When TiPdS2 [R-3m] is calculated with DFT-PBEsol, the Debye temperature from elastic wave velocities is 325.9 K.